DFT results

Within PBEsol, InGa4Sb5 [I-4] is found to have a wavenumber of the lowest-lying optical phonon at the Brillouin zone centre (negative if imaginary) of 59.10 1/cm.